Computed values

scheelite-type CaMoO4 in I41/a
functional: LDA
remark: doubtful: it includes the strain energy of another functional's geometry
formation energy: -2.92 eV/atom
measured: formation enthalpy = -369.5 kcal/mol (298 K)

ordered GeS₀.₇₅Se₀.₂₅ in I4/mmm
functional: LDA
remark: doubtful: it includes the strain energy of another functional's geometry
formation energy: -0.31 eV/atom

Sn3Si2Ge2C3 in Cm
functional: MACE-MPA-0 (machine-learned potential)
formation energy: 0.42 eV/atom

Li₂ZnGeTe₂Se₂ in P1
functional: PET-MAD-S 1.6 (machine-learned potential)
formation energy: -0.78 eV/atom

TiNb₂Ir₉ in P3̄m1
functional: r²SCAN
formation energy: -0.73 eV/atom

MoSi2-type Ti₂Zn
functional: MS0
formation energy: -0.21 eV/atom

Ga₃AlN₂As₂ in R3m
functional: GGA-PBEsol
formation energy: -0.17 eV/atom

MgHg₂ZnTe₄ in R3m
functional: LDA
formation energy: -0.36 eV/atom

W₂IrCo in Pmmm
functional: r2SCAN+rVV10
formation energy: -0.04 eV/atom

Ba₃Bi₂ in P3̄m1
functional: PBEsol+D3(BJ)
formation energy: -0.95 eV/atom

In₂PBi in I4̄2d
functional: HSE
remark: doubtful: it includes the strain energy of another functional's geometry
formation energy: -0.16 eV/atom

BaPdF₆ in Fm3̄m
functional: SevenNet-0 (machine-learned potential)
formation energy: -2.22 eV/atom

ordered Al₀.₅In₀.₅Te in I222
functional: HSE
formation energy: -0.30 eV/atom

BaSrCu₄O₆ in C2/m
functional: SCAN
remark: doubtful: it includes the strain energy of another functional's geometry
formation energy: -1.54 eV/atom

TiOsTl₂ in F4̄3m
functional: r²SCAN
formation energy: 0.64 eV/atom

Pb₄CdSTe₄ in R3m
functional: LDA
formation energy: -0.39 eV/atom

PtPdAgSi in P4mm
functional: r2SCAN+SOC
remark: doubtful: it includes the strain energy of another functional's geometry
formation energy: -0.37 eV/atom

La₂PtNiZn₄ in Amm2
functional: SevenNet-l3i5 (machine-learned potential)
formation energy: -0.56 eV/atom

ordered Mg₀.₂₅Cd₀.₇₅O in I4/mmm
functional: LDA
formation energy: -1.76 eV/atom

BaZrWO6 in P312
functional: HSE
formation energy: -2.91 eV/atom

GeSb₂Se₂Te₂ in R3̄m
functional: PET-OMat-S (machine-learned potential)
formation energy: -0.04 eV/atom

ilmenite-type ZnGeO3 in R-3
functional: SevenNet-0 (machine-learned potential)
formation energy: -1.59 eV/atom

BiSbS₂O₆F₂ in Pm
functional: HSE
formation energy: -1.43 eV/atom

AuAgSn in P4/nmm
functional: r²SCAN
formation energy: -0.07 eV/atom